Computed values

aqueous-phase Si–N bond breaking by HF in silicon nitride modeled by the Si(NH2)F2-N(SiH3)2 cluster, 3 further explicit waters, etchant at 1 mol/L, associative path | r2SCAN-D4/SMD//B3LYP-D4 (remark: this method missed its lab check; ωB97M-V's Si-N barriers are far below those from measured etch rates) | Gibbs free energy barrier at 25 °C (largest rise from the reactants or any preceding minimum): 30.8 kJ mol⁻¹ | log10 of the pseudo-first-order Eyring rate constant per bond in s⁻¹ at 25 °C and 1 mol/L etchant: 7.4
the aqueous cleavage of the Si-Si bond of SiH(SiH3)2-SiH3 (a cluster model of silicon) by HF2⁻ with NH4⁺, 3 further explicit waters, etchant at 1 mol/L, its parts already together, associative path | ωB97M-V/SMD//B3LYP-D4 (remark: this method missed its lab check) | Gibbs free energy barrier at 25 °C (largest rise from the reactants or any preceding minimum): 122.9 kJ mol⁻¹ | log10 of the per-bond transition state theory rate in s⁻¹ at 25 °C with 1 M preformed etchant complex: -8.7
the aqueous cleavage of the Ge-O bond of GeH3-OH by HCl, 3 further explicit waters, etchant at 1 mol/L, its parts already together, an alternative to the lowest path found, direct path with no adduct | ωB97M-V/C-PCM//B3LYP-D4 (remark: this method missed its lab check) | Gibbs free energy barrier at 25 °C (largest rise from the reactants or any preceding minimum): 33.3 kJ mol⁻¹
HF2⁻-mediated Si–O bond scission in the SiO2 model cluster SiF3-OSi(OH)F2 in water, 3 further explicit waters, etchant at 1 mol/L, an alternative to the lowest path found, associative path | ωB97M-V/C-PCM//B3LYP-D4 (remark: this method missed its lab check; rough, as a constrained structure stands in for a saddle) | Gibbs free energy barrier at 25 °C (largest rise from the reactants or any preceding minimum): 38.6 kJ mol⁻¹